Calculated properties

We ran HSE06 on FePdNi4 in C2/m and found that its calculated bandgap is 0.0 eV.
When Pd2Ge3 in Pnma is calculated with optB88-vdW, the calculated bandgap is 0.0 eV.
We ran PBEsol on the (110) face of RuV3 in Fm-3m (6.3 Å film) and found that its calculated bandgap is 0.0 eV.
When the (110) face of Ag4Pd5Mg in P4/mmm (4.5 Å film) is calculated with HISS, the calculated bandgap is 0.0 eV.
When the (11-20) face of NaBC in P63/mmc (8.4 Å film) is calculated with r2SCAN+D3(BJ)-ATM, the calculated bandgap is 1.5 eV.
When the (11-20) face of BiInNi3 in P-6m2 (4.3 Å film) is calculated with LDA, the calculated bandgap is 0.0 eV.
When BaSr3Sn2Te6 in P1 is calculated with PBEsol, the calculated bandgap is 1.4 eV.
We ran HSE06 on the (11-20) face of Sn2InTe3 in P-3m1 (8.8 Å film) and found that its calculated bandgap is 0.5 eV.